With r2SCAN, corrected for spin-orbit coupling, we obtain for tetragonal ZnSb2O6 in #136 a ΔEf of -1.6 eV/atom.

With r2SCAN, corrected for spin-orbit coupling, we obtain for cubic BaSnO3 in #221 a ΔEf of -2.5 eV/atom.

With BLYP, we obtain for wurtzite CuH a ΔEf of 0.2 eV/atom. In experiments on it, the formation enthalpy is 5.1 kcal/mol (298 K).

With DFT-r2SCAN, we obtain for D022 NbAl3 in I4/mmm a ΔEf of -0.5 eV/atom.

With DFT-PBEsol, we obtain for trigonal Ba5Nb4O15 in #164 a ΔEf of -3.0 eV/atom.

Calculations on KGaSnSe4 in I222 with SCAN yield a ΔEf of -0.8 eV/atom.

With DFT-r2SCAN, we obtain for orthorhombic BaHgS2 in #26 a ΔEf of -1.4 eV/atom.

Calculations on barite-type BaCrO4 with DFT (LDA) yield a ΔEf of -2.7 eV/atom. Measurements on it find a formation enthalpy of -1428 kJ/mol (298 K).

With DFT (LDA), we obtain for NH4Cl phase III a ΔEf of -0.8 eV/atom. In the lab, NH4Cl (solid, Pm-3m) shows a formation enthalpy of -314.4 kJ/mol (298 K).

With DFT-PBE, we obtain for CsTa3O6(SeO3)2 in P-3m1 a ΔEf of -2.1 eV/atom.

With SCAN, we obtain for orthorhombic CrOCl in #59 a ΔEf of -2.1 eV/atom. Experiment gives it a formation enthalpy of -139 kcal/mol.

With r2SCAN+D4, we obtain for Ta4AlC3 in P63/mmc a ΔEf of -0.7 eV/atom.